Simulation summary

- 2H-WSe2, neutral interstitial Li atom, 24-atom cell: DFT-PBE calculated widest band gap in the vicinity of the Fermi level 0.880 eV, calculated gap between the highest occupied and lowest unoccupied levels 0.000 eV; vs experiment: undoped WSe2 (P63/mmc): band gap = 1.16 eV (single crystal, indirect, photocurrent spectroscopy)
- 3C-GaP, Si incorporated on the Ga sublattice, 25% Si: DFT-HSE06 calculated widest band gap in the vicinity of the Fermi level 2.036 eV, calculated gap between the highest occupied and lowest unoccupied levels 0.000 eV; vs experiment: GaP (F-43m): band gap = 2.24 eV (p-type)